First-principles data

Task: estimate the HSE03 result for a 2D form of Mo2S3Se.
Answer: calculated bandgap 2.1 eV

Task: estimate the DFT (PBEsol) result for Lu2RuFeSi2 [P-4m2] (on the lattice of Ce2RuFeSi2).
Answer: calculated bandgap 0.0 eV

Task: estimate the rVV10 result for manganese chloride (MnCl2) [C2/m].
Answer: B_0 26 GPa
When MnCl2 (R-3m) is measured, the bulk modulus is 17.8 GPa.

Q: What does DFT (LDA) give for Ga3Se2S [Cm] (remark: doubtful: it includes the strain energy of another functional's geometry)?
A: The heat of formation is -0.6 eV per atom.